Compound & Space group & Case & Theory & Remark & Result & experiment \\
\hline
ZnSnO3 & R3c, No. 161 & - & rev-vdW-DF2 & doubtful & hole effective mass m_h* harmonically averaged over directions 2.887 m_e & - \\
Ru3Ni5Ge2Si2 & P3m1, No. 156 & +1.6% biaxial strain in the (0001) plane & GGA-PBEsol & - & average DOS within approximately ±0.4 eV of the Fermi level 0.640 states/eV per atom; E(ε) − E(0) 7.885 meV atom⁻¹; mean biaxial stress (tension positive) 6.602 GPa & - \\
ordered Ga0.625Al0.375As & P3m1, No. 156 & P3m1 order with 12% unlike pairs & PET-MAD-S 1.6 (machine-learned potential) & - & E_rel (reference: P3m1 ordering, 25% unlike pairs) -0.369 meV atom⁻¹ & - \\
BaSrTi2O6 & Fm-3m, No. 225 & - & HSE & - & computed band-gap energy 3.12 eV & Ba0.5Sr0.5TiO3 (alloy, Pm-3m): optical gap = 3.96 eV (film) \\
CoNi3O4 & Cmmm & +1% uniaxial strain along [001] & PET-OMat-S (machine-learned potential) & - & average volume per atom 9.6 Å3/atom & - \\
Ga3AlP3As & Cm & +3% biaxial strain in the (010) plane, other dimensions held & HSE06@PBE & - & computed band-gap energy 1.86 eV & - \\
β-SnS & - & -0.5% biaxial strain in the (100) plane & GGA-PBEsol & - & longest Sn–neighbour distance in the first coordination sphere 2.863 Å & - \\
PbCdS2 & Cm, No. 8 & - & LDA & doubtful: it includes the strain energy of another functional's geometry & heat of formation -0.43 eV/atom & - \\
MgZnO2 & Cm & -2% uniaxial strain along [100] & PET-OMat-S (machine-learned potential) & - & average volume per atom 12.2 Å3/atom & - \\
WCr3N4 & P-6m2, No. 187 & -2.4% biaxial strain in the (11-20) plane & GGA-PBE & doubtful & average volume per atom 8.5 Å3/atom & - \\
PbAl2ZrO6 & P4/mmm, No. 123 & - & SCAN & - & average volume per atom 10.1 Å3/atom & - \\
Ru2CoNi2Si10 & R3m, No. 160 & at 8 GPa & SCAN & - & average DOS within approximately ±0.4 eV of the Fermi level 0.295 states/eV per atom & - \\
SnC7 & R3, No. 146 & - & GGA-PBE & - & computed band-gap energy 0.42 eV & - \\
PtCo2Al6 & P4/mmm, No. 123 & - & LAK & - & average DOS within approximately ±0.2 eV of the Fermi level 0.441 states/eV per atom & - \\
Cs2Na4Ni2O5 & P4_2/mnm, No. 136 & - & PBE+U & - & largest atomic spin magnetic moment 1.580 μ_B & - \\
CoTiNi2Ge4 & Pm & - & GGA-PBE & - & average volume per atom 14.8 Å3/atom & - \\
InAlS3 & R-3c, No. 167 & - & GGA-PBEsol & - & CBM effective mass 0.12 m_e & - \\
YScGa2O6 & P-3m1 & -3% biaxial strain in the (10-10) plane & GGA-PBEsol & - & CBM effective mass 0.37 m_e & - \\
LuTbCr4 & F-43m, No. 216 & - & SevenNet-0 (machine-learned potential) & - & G_VRH 29.59 GPa; isotropic Young's modulus in the Voigt–Reuss–Hill (VRH) scheme 79.63 GPa; stiffness matrix element C11 125.8 GPa; stiffness matrix element C12 66.11 GPa; stiffness matrix element C44 29.41 GPa; Poisson's ratio ν_H in the Hill approximation 0.346 & - \\
AlInGa2O6 & P-3m1, No. 164 & - & MACE-MPA-0 (machine-learned potential) & - & K_0 175 GPa & - \\
ScTaNb2Mn2 & Imm2, No. 44 & - & GGA-PBEsol & - & longest Ta–neighbour distance in the first coordination sphere 3.163 Å & - \\
CuGaO2 & Cmc21 & - & rev-vdW-DF2 & - & a 3.225 Å; unit-cell parameter b 5.587 Å; lattice parameter c 10.76 Å; crystallographic density D_x 5.661 g/cm³; avg. NN distance r_NN 1.908 Å; shortest center-to-vertex distance in the O coordination polyhedron 1.834 Å & CuGaO2 (R-3m): density = 6.034 g/cm³ (X-ray) \\
ordered PtGe0.5Si0.5 & Pmn2_1, No. 31 & - & GGA-PBEsol & - & average volume per atom 15.5 Å3/atom & - \\
HfZr2SiO8 & I-4, No. 82 & - & HSE06@PBE & - & computed minimum direct energy gap 6.210 eV & - \\